trigonal BaSb2O6(10-11) with a tetragonal Ti4O5(101) overlayer was studied in r2SCAN+rVV10, where its shortest interatomic distance across the interface equals 1.89 Å and its dipole-induced potential shift at the interface equals -0.821 eV.